{"compound": "La6MoO12", "space_group": "R-3", "method": "strained cells' levels (r2SCAN, without spin-orbit coupling)", "conduction-band deformation potential [eV]": 1.8}
{"compound": "Cu2HgSnSeS3", "space_group": "Cm", "method": "Boltzmann equation in r2SCAN", "remark": "without scattering by electrons", "lattice thermal conductivity anisotropy κ_max/κ_min at 300 K (r2SCAN)": 1.41, "minimum over directions of the r2SCAN lattice thermal conductivity (LTC) at 300 K [W/(m K)]": 1.40, "direction-averaged lattice contribution to the thermal conductivity at 300 K from Boltzmann transport theory at the r2SCAN level [W/(m K)]": 1.77}
{"compound": "boron nitride", "space_group": "F-43m", "method": "HSE", "calculated electronic band gap [eV]": 5.79, "observed": "band gap = 6.1 eV (zinc blende, indirect)"}
{"compound": "Ga7AlSb8", "space_group": "F-43m", "method": "r2SCAN+rVV10", "B0 [GPa]": 56}
{"compound": "Bi2SnTe4", "space_group": "R-3m", "system": "temperature: 600, bands: hse06", "method": "Boltzmann transport at a constant relaxation time (r2SCAN's bands fitted to HSE06's, with spin-orbit coupling)", "S (undoped, T = 600 K) [uV/K]": 95}
{"compound": "AgAlGeO4", "space_group": "R3c", "method": "r²SCAN", "shear modulus G [GPa]": 21, "elastic modulus [GPa]": 56}
{"compound": "Sr3Pd2Au3", "space_group": "Cmcm", "method": "GGA-PBEsol", "volume [Å³ per atom]": 24.3}
{"compound": "zinc-blende CdS", "space_group": "F-43m", "method": "a thermal average over PBEsol's bands (fitted to HSE06's)", "conduction-band conductivity mass m*σ based on HSE06 band energies [m₀]": 0.181}